{"compound": "CdThBr6", "space_group": "R-3", "method": "r2SCAN+rVV10", "occupied Br 4p band center relative to the valence band maximum [eV]": -1.16}
{"compound": "Mn5Ge2", "space_group": "Ibam", "method": "DFT (r2SCAN)", "Mn–Ge nearest-neighbor distance [Å]": 2.57}
{"compound": "Ba2PtPuO6", "space_group": "C2/m", "method": "DFT (r2SCAN)", "conduction-band effective mass [m₀]": 2.10}
{"compound": "U2Nb3Ge4", "space_group": "Pnma", "method": "DFT (r2SCAN)", "volume per atom [Å³ per atom]": 19.1}
{"compound": "K(HF)2(AsF6)", "space_group": "C2/m", "method": "DFT (r2SCAN)", "b-axis hole mass m_h,b [m₀]": 2.7, "effective mass of holes at an angle of 6° to [10−1] [m₀]": 48}
{"compound": "ScW2", "space_group": "Fd-3m", "method": "DFT (r2SCAN)", "density of states at the Fermi level with spin-orbit coupling [per eV per atom]": 1.05, "cohesive energy E_c including the spin-orbit interaction [eV/atom]": 6.30}
{"compound": "CuCdPtO4", "space_group": "Imma", "method": "DFT (r2SCAN)", "convex hull distance ΔE_hull [meV per atom]": 22, "energy of cohesion [eV/atom]": 4.02, "calculated density [g/cm^3]": 8.42, "DFT+SOC formation energy [eV/atom]": -0.888}
{"compound": "MgIrAgZn", "space_group": "F-43m", "method": "DFT (r2SCAN)", "reflectivity (450 nm) [%]": 52, "reflectivity (550 nm) [%]": 64, "reflectivity (633 nm) [%]": 66, "reflectivity (650 nm) [%]": 65}
{"compound": "YMg11Au", "space_group": "C2/m", "method": "DFT (r2SCAN)", "Y-4d N(E_F) per eV per Y atom": 1.37, "Au-5d N(E_F) per eV per Au atom": 0.041}
{"compound": "Y3CoNi", "space_group": "C2/m", "method": "DFT (r2SCAN)", "remark": "metallic, and in good metals electrons carry most of the heat", "Pugh's ductility index (B/G)": 2.48, "longitudinal sound velocity v_L [km s⁻¹]": 3.94, "shear-wave speed c_s [km s⁻¹]": 2.02, "mean sound speed [km s⁻¹]": 2.26, "T_D [K]": 237, "minimum phonon thermal conductivity [W m⁻¹ K⁻¹]": 0.55}
{"compound": "SrCdMn2F8", "space_group": "Cmmm", "method": "r2SCAN+U", "electron effective mass m_n* (density of states) [m₀]": 0.56, "CB effective density of states at 300 K [cm^-3]": 1.1e+19, "ΔE to next CB (same spin) [eV]": 1.98, "effective mass of holes [m₀]": 4.2, "hole DOS mass m_dh [m₀]": 9.8, "N_V (300 K) [cm^-3]": 7.7e+20}
{"compound": "AlB2", "space_group": "P6/mmm", "method": "DFT (r2SCAN)", "interband imaginary permittivity ε″ at 3 eV": 2.2, "interband imaginary permittivity ε″ at 5 eV": 10}